orthorhombic Cr5Rh6As (Immm) / r2SCAN / relative change in magnetic moment per unit volumetric strain, (dM/M)/(dV/V): 1.07 / bulk modulus −V(∂P/∂V): 193 GPa
orthorhombic Sn2P (Cmcm) / r2SCAN / phosphorus electric field gradient (Vzz): -3.16 ×10²¹ V/m² / asymmetry parameter η of the P EFG tensor: 0.54
tetragonal Ca4LaAg5 (P4/mmm) / r2SCAN / PDOS(EF) of calcium 3d orbitals per eV per atom of Ca: 0.77 / PDOS(EF) of lanthanum 5d orbitals per eV per atom of La: 1.59 / PDOS(EF) of lanthanum 4f orbitals per eV per atom of La: 0.15 / PDOS(EF) of silver 4d orbitals per eV per atom of Ag: 0.044
monoclinic MoAs2S (C2/m) / r2SCAN / Re εr at 633 nm wavelength: 9.2 / Im(ε) at 633 nm: 11
orthorhombic La2Cu5Zn (Cmcm) / r2SCAN / optical reflectivity R at 450 nm: 51 % / optical reflectivity R at 550 nm: 55 % / optical reflectivity R at 633 nm: 65 % / optical reflectivity R at 650 nm: 66 %
orthorhombic Na2PuBr6 (Pnnm) / r2SCAN+U / Pu-projected spin moment magnitude from a calculation with spin-orbit coupling: 3.83 μ_B / total spin magnetization with SOC: 3.88 μB per formula unit
monoclinic C16H12K2O6 (P2_1/c) / r2SCAN+rVV10 shifted to the HSE06 gap / long-wavelength refractive index: 1.73 / ε∞: 2.98 / optical constant n at 589 nm: 1.77 / long-wavelength Δn: 0.270 / Δn(589 nm): 0.309 / Abbe number: 22
rhombohedral TlCd2PaO6 (R3) / HSE06 / computed minimum direct energy gap: 3.32 eV / computed E_gap with SO coupling: 2.83 eV / computed lowest direct bandgap including spin-orbit interaction: 3.31 eV
CaPd4In2Al (R-3m) / r2SCAN / second-order elastic constant C11: 180 GPa / second-order elastic constant C12: 93.9 GPa / second-order elastic constant C13: 57.0 GPa / second-order elastic constant C33: 56.2 GPa / second-order elastic constant C44: 28.9 GPa / second-order elastic constant C14: -6.6 GPa
rhombohedral Sr3Pb3SnS8 (R-3m) / r2SCAN with spin–orbit coupling / VB spin splitting: 0.00 meV / linear-in-k valence-band spin-splitting parameter: 0.00 eV Å / magnitude of the conduction-band spin splitting: 0.00 meV / CB spin-splitting coefficient α: 0.00 eV Å
Ti2WRh9 (P4/mmm) / r2SCAN / average imaginary part of the interband relative permittivity (800–2500 nm): 42
monoclinic Rb2UPuSe4 (P2/m) / r2SCAN+rVV10 / U–Se nearest-neighbor distance: 2.94 Å / Pu–Se nearest-neighbor distance: 2.96 Å / Rb–Se nearest-neighbor distance: 3.43 Å